Simulation summary

crystal; symmetry; system; method; remark; specific surface energy [J m⁻²]
In6Ni3Pd(11-20) surface; P3m1; film thickness 8.8 Å; PBEsol; -; 1.07
Rh5Cr(10-10) surface; P-62m; film thickness 16.0 Å; vdW-DF3-opt2; doubtful: it includes the strain energy of another functional's geometry; 3.06
Cu5P2(010) surface; Ibam; film thickness 11.1 Å; r2SCAN+D3(BJ)-ATM; -; 1.18
BiAuPd2(110) surface; Fm-3m; film thickness 7.0 Å; r2SCAN+SOC; -; 0.76
Mg3ZnAl; C2/m; (100) surface, 10.4 Å film; HSE06; doubtful: it includes the strain energy of another functional's geometry; 0.61
Sn2In3PtY3(10-10) surface; P-62m; film thickness 13.0 Å; PBEsol; -; 0.79
Zn2PdTi(110) surface; F-43m; film thickness 10.8 Å; r2SCAN+SOC; -; 1.65
Cs2CaCl2I2; I4/mmm; (100) surface, 8.1 Å film; PBEsol; -; 0.20
MoCa2O5(100) surface; C2; film thickness 4.3 Å; LDA; doubtful: it includes the strain energy of another functional's geometry; 1.44
millerite (nickel(II) sulfide); R3m; (11-20) slab, film thickness 14.1 Å; r²SCAN; -; 0.66
ZrHf2C3(110) surface; I4/mmm; film thickness 6.9 Å; vdW-DF3-opt2; doubtful: it includes the strain energy of another functional's geometry; 2.08
gallium vanadate (GaVO4); Cmcm; (110) slab, film thickness 9.2 Å; HSE03; doubtful: it includes the strain energy of another functional's geometry; 2.09
Tl2RuCl2Br4; C2/m; (110) surface, 5.7 Å film; SevenNet-l3i5 (machine-learned potential); -; 0.03
Cu8Al3; C2/m; (100) surface, 11.9 Å film; PBEsol; -; 1.99
SnPb4Se2Te3(100) surface; I4mm; film thickness 6.7 Å; MACE-MPA-0 (machine-learned potential); -; 0.32
Mg2Sc2Cu; I4/mmm; (110) surface, 9.2 Å film; PET-OMAD-S (machine-learned potential); -; 1.05
V2Ti2CN3(11-20) surface; R-3m; film thickness 5.9 Å; MACE-MPA-0 (machine-learned potential); -; 2.19
AlFe2W(110) surface; P4/mmm; film thickness 8.1 Å; BLYP; doubtful: it includes the strain energy of another functional's geometry; 1.76
Sr2SbBr(101) surface; I4_1/amd; film thickness 17.5 Å; r2SCAN+D4+SOC; -; 0.47
TiIrGe; Pnma; (001) surface, 14.7 Å film; SevenNet-l3i5 (machine-learned potential); -; 1.49
Ir2Si(100) surface; Pnma; film thickness 7.9 Å; PET-MAD-S 1.6 (machine-learned potential); -; 2.49
TiZr2N(10-10) surface; P6_3/mmc; film thickness 11.0 Å; PBEsol; -; 2.15
Ir5WTi6(010) surface; Cmmm; film thickness 19.3 Å; r²SCAN; -; 2.05
CuAcF6(11-20) surface; R-3m; film thickness 3.6 Å; SevenNet-0 (machine-learned potential); -; 0.38